DFT results

4H-SiC, defect pair of a Sc-for-Si substitution and a Mg-for-Si substitution, 4H polytype, charge 0, spin 3/2, on the hexagonal site of Si and the quasi-cubic site of Si, about Cs symmetry, nucleus: C with 3 Si at 1.88 to 1.89 Å and 1 Mg at 2.12 Å, 3.55 Å from the atom with the most spin | r²SCAN on HSE06 geometries (remark: the ground state is unsure) | Voronoi atomic spin population ρ 0.447 electrons